crystal; space group; system; functional; remark; formation enthalpy [eV]
ordered Ge0.8Si0.2; I4_1/amd; neutral Ge_Si, 50-atom cell, Si-rich; DFT (PBEsol); -; -0.05
NbN; P-62m; neutral V_Nb (3-fold site), 36-atom cell, N-rich; mBEEF; doubtful: it includes the strain energy of another functional's geometry; 2.22
Ag2MgGeTe4; I-42m; neutral Mg_Ag, 32-atom cell, from the pure elements; MS2; doubtful: it includes the strain energy of another functional's geometry; -1.25
In3Cu2; P-3m1; neutral V_Cu, 30-atom cell, In-rich; PET-MAD-S 1.6 (machine-learned potential); -; -0.19
Ga4InP4As; R3m; neutral P_Ga (site 4 of 4), 30-atom cell, from the pure elements; r2SCAN+D4; -; 3.08
PtSeTe; P3m1; neutral V_Se (site 4 of 5), 45-atom cell, from the pure elements; r2SCAN+D3(BJ); -; 1.86
NiScLaS3; P2_1/m; neutral V_Ni, 24-atom cell, from the pure elements; PET-OMat-S (machine-learned potential); -; 0.04
Pd5SnSe; P4/mmm; neutral Sn-on-Pd antisite (11-fold site), 28-atom cell, from the pure elements; PET-OMat-S (machine-learned potential); -; 0.94
ZnTiF6; P-31c; neutral Ti vacancy, 48-atom cell, from the pure elements; DFT (r2SCAN); doubtful: it includes the strain energy of another functional's geometry; 21.31
CaMnNiP2; I-4m2; neutral Mn vacancy, 25-atom cell, from the pure elements; DFT (PBEsol); -; 0.75
AlPd5Nb; P4/mmm; neutral Al_i, 28-atom cell, from the pure elements; SG4; doubtful: it includes the strain energy of another functional's geometry; -0.78
AlInS3; C2/m; neutral Al_In, 30-atom cell, from the pure elements; HSE06+D3(BJ); doubtful: it includes the strain energy of another functional's geometry; -1.00